1. Bi₂TeSSe, 2D slab: hybrid DFT (HSE06) (remark: doubtful: it includes the strain energy of another functional's geometry) energy of mixing from Bi2Te2Se and Bi2S2Se as such sheets 32.98 meV/atom
2. Bi6TeS5Se3, sheet: DFT-PBE (remark: doubtful: the cell and its end members may not have kept one structure) energy of mixing from Bi2Te2Se and Bi2S2Se as such sheets -6.139 meV/atom